Q: What does r²SCAN give for the (001) surface plane of ZnTi₂N in #63 (film thickness 8.3 Å)?
A: The calculated energy gap is 0.00 eV.

Q: What does GGA-PBEsol give for GaZn₂Y₃ in #12?
A: The Debye temperature Θ_D from the average sound velocity is 302.9 K.

Task: estimate the r²SCAN result for Ir₅Nb₃ in #38.
Answer: Debye temperature Θ_D from the average sound velocity 391.4 K

Q: What does WC give for Au₄InTlK₂I₈ in #16?
A: The volume is 34.4 Å3/atom.

Q: What does GGA-PBEsol give for the (100) surface plane of LaSe₂ in #71 (film thickness 6.4 Å)?
A: The surface energy γ is 0.80 J/m^2.

Q: What does HISS give for AlCoLa₂O₆ in #148?
A: The electron effective mass is 1.25 m_e.

Task: estimate the HSE result for Ni₈Ru in #139.
Answer: DOS within ~0.4 eV of E_F 0.328 states/eV per atom, DOS spin polarization near E_F -31.16 % and max. atomic spin moment m_s 1.958 Bohr magnetons

Q: What does HSE give for a neutral Zr antisite on the Nb site (site 1 of 2) in Nb₃ZrN₄ in #187 (32-atom host supercell, chemical potentials taken from the elemental phases) (remark: doubtful: it includes the strain energy of another functional's geometry)?
A: The ΔE_f is -1.09 eV.

Q: What does GGA-PBEsol give for Sn on the In site in In₂Cu₃Pd₃ in #47 (1 out of 8)?
A: The substitutional energy is 0.04 eV.

Q: What does TASK give for the (010) surface plane of LiO₃ in #44 (film thickness 12.4 Å)?
A: The DOS within ~0.2 eV of E_F is 0.196 states/eV per atom.

Q: What does GGA-PBEsol give for Pd₄RbK₇S₄Se₄ in #1?
A: The volume is 25.2 Å3/atom.

Task: estimate the r²SCAN result for NiCu₄ in #87.
Answer: bulk modulus B_0 176 GPa

Q: What does MACE-MPA-0 (machine-learned potential) give for CaSr3Pd in Fmm2?
A: The volume is 44.3 Å3/atom.

Task: estimate the HISS result for the (110) surface plane of YCa₄Se₅ in #139 (film thickness 11.6 Å).
Answer: calculated energy gap 0.00 eV

Q: What does LDA give for SnSi₆Ge₇ in #8?
A: The calculated maximum bandgap in the neighbourhood of the Fermi energy is 0.263 eV and the calculated E_gap (HOMO-LUMO) is 0.263 eV.

Q: What does HSE give for a (0001) film of MgGa2 (about 10 Å thick) (remark: doubtful)?
A: The DOS within ~0.2 eV of E_F is 0.364 states/eV per atom.

Q: What does HISS give for rhombohedral FeBiO₃ in #161?
A: The calculated maximum bandgap in the neighbourhood of the Fermi energy is 4.312 eV, the calculated E_gap (HOMO-LUMO) is 4.312 eV and the max. atomic spin moment m_s is 4.137 Bohr magnetons.
Experiment gives FeBiO3 (R3c) an ordered moment of 3.8 μB (for Fe, approximate).

Task: estimate the GGA-PBEsol result for Ti substituting for Hf (site 1 of 2) in Hf4C2SbAs in P-6m2 (1 in 16).
Answer: DOS within ~0.4 eV of E_F 0.417 states/eV per atom

Q: What does r²SCAN+SOC give for the (100) surface plane of Pt₂LaB₂C in #139 (film thickness 5.8 Å)?
A: The calculated energy gap is 0.00 eV.
In experiments on bulk Pt2LaB2C (LuNi2B2C type, I4/mmm), the band gap is 0 eV (a metal, no gap).

Task: estimate the GGA-PBEsol result for Ti7Rh in Immm.
Answer: formation energy from the elements -0.21 eV per atom

Task: estimate the DD-RSH-CAM result for Si on the Al site (site 2 of 2) in TiAl₄GeO₁₀ in #38 (dopant: Si, 8.33%).
Answer: calculated E_gap (HOMO-LUMO) 3.751 eV, total spin magnetic moment of the cell 1 Bohr magnetons and max. atomic spin moment m_s 0.734 Bohr magnetons

Task: estimate the optPBE-vdW result for the (110) surface plane of Al₄InCo₅ in #123 (film thickness 8.0 Å).
Answer: work function φ 4.88 eV

Q: What does GGA-PBEsol give for RhCoNb₂ in #12?
A: The volume is 14.6 Å3/atom.

Task: estimate the HSE result for a (111) surface slab of Pd₃Eu (thickness of about 7 Å, with substitution of the outermost Eu by La).
Answer: magnetic moment 0.56 μB per atom

Task: estimate the r²SCAN result for the (110) surface plane of HgIn₄Se₃ in #31 (film thickness 12.0 Å).
Answer: electron affinity (EA) 3.87 eV

Q: What does HSE give for Se on the P site (4-fold site) in GaPt₇Ca₂P₃ in #22 (1 out of 12)?
A: The DOS within ~0.4 eV of E_F is 0.235 states/eV per atom.

Task: estimate the GGA-PBEsol result for the (010) surface of La3Pd3Ge in Imm2 (4.3 Å film).
Answer: DOS within ~0.2 eV of E_F 0.922 states/eV per atom

Q: What does N12 give for the neutral I vacancy in LaK₂O₆I in #225 (cell size N_atoms = 40) (remark: doubtful: the moment doesn't fit the electron count, so bands are partly filled on this k-mesh)?
A: The total spin magnetic moment of the cell is 0.843 Bohr magnetons and the max. atomic spin moment m_s is 0.056 Bohr magnetons.

Q: What does HSE give for a (110) surface slab of Pb₃S₂I₂ (~12 Å thick, indexed on the ordered crystal's axes, outermost Pb replaced by Ge)?
A: The electron affinity (EA) is 3.67 eV.

Q: What does HSE give for a neutral Ga antisite on the In site in a sheet of Ga₃InSe₃S (32-atom host supercell, chemical potentials taken from the elemental phases) (remark: doubtful: it includes the strain energy of another functional's geometry)?
A: The ΔE_f is -0.33 eV.

Task: estimate the GGA-PBEsol result for AlMo₂ in #164 (remark: without LO-TO splitting).
Answer: top zone-centre optical mode 308 cm^-1

Task: estimate the r²SCAN result for As on the Se site (site 3 of 4) in RbSb₂Se₄ in #2 (1 out of 24).
Answer: substitutional energy 1.72 eV